[MACE-MPA-0 (machine-learned potential)] Zn₃Mo [P6₃/mmc], (0001) surface plane, d_slab = 15.5 Å: surface energy per unit area = 1.26 J/m2
[HSE06] WV₂TiN₂ [Imm2], (010) surface plane, d_slab = 6.3 Å (remark: doubtful: it includes the strain energy of another functional's geometry): surface energy per unit area = 2.16 J/m2
[SevenNet-0 (machine-learned potential)] Pb₂CaTe₃ [Immm], (010) surface plane, d_slab = 12.8 Å: surface energy per unit area = 0.17 J/m2
[SevenNet-0 (machine-learned potential)] CrBa₃N₃ [P6₃/m], (0001) surface plane, d_slab = 8.1 Å: surface energy per unit area = 0.26 J/m2
[vdW-DF3-opt1] half-Heusler IrTiAs [F4̄3m], (110) surface plane, d_slab = 6.2 Å (remark: doubtful: it includes the strain energy of another functional's geometry): surface energy per unit area = 2.00 J/m2
[PBEsol] In4GaAs4Sb [I-4m2], (100) surface, 6.5 Å film: surface energy per unit area = 0.55 J/m2
[PBEsol] Pd₆Ge₂As [P6̄2m], (101̄0) surface plane, d_slab = 5.9 Å: surface energy per unit area = 1.56 J/m2
[PBEsol] MnYC₂ [P6₃/mmc], (112̄0) surface plane, d_slab = 6.7 Å: surface energy per unit area = 1.87 J/m2
[PBEsol] Be2HgZnSe4 [Cm], (010) surface, 5.8 Å film: surface energy per unit area = 0.34 J/m2
[HSE06] AlGaTi [I4₁/amd], (001) surface plane, d_slab = 6.0 Å (remark: doubtful: it includes the strain energy of another functional's geometry): surface energy per unit area = 1.76 J/m2
[r²SCAN] Sc4Zn [I4/mmm], (101) surface, 9.6 Å film: surface energy per unit area = 1.49 J/m2
[r²SCAN] NbTi [Pm3̄m], (110) surface plane, d_slab = 13.7 Å: surface energy per unit area = 1.96 J/m2